DFT results

[r²SCAN+U] BaEr2CoO5 (space group Pnma, No. 62): TN (without 4f moments) = 4.7 K, mean-field transition temperature TMF without 4f moments = 7.0 K, Weiss constant θ without 4f-electron moments = -5.3 K, total magnon bandwidth W_mag = 1.5 meV, maximum spin wave speed c_max = 0.92 km s⁻¹, minimum spin-wave velocity = 0.21 km s⁻¹
[DFT-r2SCAN] Pr3IrO7 (space group Cmcm): TN (without 4f moments) = 16 K, mean-field transition temperature TMF without 4f moments = 59 K, Weiss constant θ without 4f-electron moments = -76 K